Calculated properties

Crystal, Space group, Functional, Calculated VBM–CBM gap [eV]
Si6C5Ge, "Pmm2, #25", optB86b-vdW, 0.0